DFT (r2SCAN) gives cubic Hf1 Po1 (No. 216) a mean density of states in a window of roughly ±0.2 eV centred on E_F of 1.924 states/eV per atom and an E − E(NiAs-type) of 793.6 meV atom⁻¹.